First-principles data

When an ultrathin sheet of In₈Te₄Se₃S is calculated with PBEsol (remark: doubtful: the cell and its end members may not have kept one structure), the ΔE_mix vs. isostructural 2D In₂TeSe and 2D In₂TeS is -0.358 meV atom⁻¹.
When an ultrathin sheet of In₆Te₃Se₂S is calculated with r2SCAN, the ΔE_mix vs. isostructural 2D In₂TeSe and 2D In₂TeS is -1.451 meV atom⁻¹.